Computed values

When an In atom (bonded to 5 O; to 6 O without the defect; 2.24 Å from the defect) at an O vacancy (charge +2; the missing O was bonded to 1 In, 2 Ga and 1 Zn; nearest metals In at 2.2 Å, Zn at 2.4 Å, Ga at 2.5 Å, Ga at 2.8 Å and In at 3.1 Å) in InGaZnO4 (amorphous, quench rate = 3 K/ps) is calculated with LAK on r2SCAN geometries (remark: such values missed their lab check, which had only other elements; a learned potential made the glass), the ¹¹⁵In NQCC (C_Q) is -195 MHz.